GaAl$_{5}$PAs$_{5}$ (space group No. 156)
functional: r2SCAN
mean density of states in a window of roughly ±0.4 eV centred on E$_{F}$: 0.247 states/eV per atom

HfPtSe2Te2, Zr substituting for Hf in a sheet, 1 in 6
functional: r2SCAN
mean density of states in a window of roughly ±0.4 eV centred on E$_{F}$: 0.174 states/eV per atom

In$_{5}$Sn (space group No. 155), neutral point defect V$_{\mathrm{In}}$ (next to 10 In and 2 Sn), biaxially strained by +2% in the (0001) plane, cell of 24 atoms
functional: r2SCAN
mean density of states in a window of roughly ±0.4 eV centred on E$_{F}$: 0.493 states/eV per atom

V3Al3Bi2Sb (space group C2)
functional: AM05
mean density of states in a window of roughly ±0.4 eV centred on E$_{F}$: 0.663 states/eV per atom
spin polarization near the Fermi level: 9.16 %
largest on-site spin moment: 0.465 μB

SnSi$_{5}$C$_{4}$Ge$_{2}$ (space group No. 1), neutral point defect V$_{\mathrm{C}}$ (site 2 of 4), supercell size: 24 atoms
functional: LDA
mean density of states in a window of roughly ±0.4 eV centred on E$_{F}$: 0.172 states/eV per atom

Zr$_{5}$TiN$_{6}$ (space group No. 47)
functional: PBE
mean density of states in a window of roughly ±0.4 eV centred on E$_{F}$: 0.357 states/eV per atom

NbRuB (space group No. 189), point defect S$_{\mathrm{B}}$ (9-fold site), 16.7% S-doped
functional: PBE
mean density of states in a window of roughly ±0.4 eV centred on E$_{F}$: 0.564 states/eV per atom

ZrMoTe4 (space group P21/m)
functional: r2SCAN
mean density of states in a window of roughly ±0.4 eV centred on E$_{F}$: 0.368 states/eV per atom

La2Ni4Si3Ge (space group Amm2)
functional: PBEsol
mean density of states in a window of roughly ±0.4 eV centred on E$_{F}$: 0.723 states/eV per atom
energy relative to the composition-weighted average of LaNi$_{2}$Ge$_{2}$ and LaNi$_{2}$Si$_{2}$ in their I4/mmm forms: -2.027 meV atom⁻¹

TiNbGe$_{2}$ (space group No. 65), point defect Ta$_{\mathrm{Ti}}$, 25% Ta-doped
functional: PBEsol
mean density of states in a window of roughly ±0.4 eV centred on E$_{F}$: 0.528 states/eV per atom

Ti$_{4}$MoAl$_{3}$ (space group No. 8), point defect Nb$_{\mathrm{Ti}}$ (next to 6 Al and 8 Ti), doped with 25% niobium, biaxially strained by -3% in the ordered crystal's own (100) plane
functional: PBEsol
mean density of states in a window of roughly ±0.4 eV centred on E$_{F}$: 0.853 states/eV per atom

Cu$_{4}$InAu$_{3}$Sn$_{4}$ (space group No. 99), point defect Cd$_{\mathrm{Au}}$ (site 3 of 3), 1 in every 6 substituted
functional: PBEsol
mean density of states in a window of roughly ±0.4 eV centred on E$_{F}$: 0.335 states/eV per atom